Simulation summary

HSE06 hybrid DFT predicts that a (100)-oriented surface of V$_{5}$Cr$_{4}$ (I4/mmm) (8.7 Å film) has a calculated energy band gap of 0.0 eV.
DD-r2SCANH gives KBr$_{2}$ (C2/m) a calculated energy band gap of 5.0 eV.
evGW0@r2SCAN gives aluminum nitride (AlN) (P$\bar{6}$m2) a calculated energy band gap of 3.5 eV. Experiment gives AlN (adamantine, P63mc) a band gap of 6.2 eV (300 K).
MS0 predicts that YAg$_{3}$Pd$_{8}$Bi$_{4}$ (I4/mmm) has a calculated energy band gap of 0.0 eV.